DFT results

PBEsol predicts that a (111)-oriented surface of Pt3O4 (space group Pm-3n) (thickness t = 4.8 Å) has a N(E) within ~0.2 eV of E_F of 1.256 states/eV per atom.
HSE06 predicts that a (110)-oriented surface of Nb3Ni2 (space group I4/mmm) (thickness t = 9.0 Å) has a N(E) within ~0.2 eV of E_F of 0.843 states/eV per atom.
HISS gives a (100)-oriented surface of Zr2ZnAl (space group I4/mmm) (thickness t = 4.3 Å) a N(E) within ~0.2 eV of E_F of 1.363 states/eV per atom.
PBEsol predicts that a (10-10)-oriented surface of PdPtGe (space group P63mc) (thickness t = 3.5 Å) has a N(E) within ~0.2 eV of E_F of 0.360 states/eV per atom.
HSE06 predicts that a (100)-oriented surface of Hf2Au3 (space group P4/nmm) (thickness t = 7.0 Å) has a N(E) within ~0.2 eV of E_F of 0.406 states/eV per atom.
PBEsol gives K2NaCdF6 (space group I4/m) (remark: doubtful: the average over energy may be far from the value at the Fermi level itself, and can even change the other way) a N(E) within ~0.2 eV of E_F of 0.935 states/eV per atom.
PBEsol gives a (001)-oriented surface of NiNbO4 (space group C2/m) (thickness t = 18.4 Å) a N(E) within ~0.2 eV of E_F of 0.233 states/eV per atom, a spin polarisation of the electronic states near the Fermi level of 4.30 % and a maximum spin magnetic moment on a single atom of 0.946 μB.
r²SCAN gives a (001)-oriented slab of IrNiO4 (thickness: approx. 10 Å, indexing: ordered cell) a N(E) within ~0.2 eV of E_F of 0.457 states/eV per atom, a spin polarisation of the electronic states near the Fermi level of 22.36 % and a maximum spin magnetic moment on a single atom of 1.059 μB.